{"compound": "Cd₄Zn₂TeS₅", "space_group": "C2", "method": "DFT (LDA)", "formation energy [eV/atom]": -0.65}
{"compound": "(100)-oriented LiMnAsO₄ surface", "space_group": "I-4", "system": "t_film = 7.5 Å", "method": "DFT-PBE", "electron affinity [eV]": 4.46}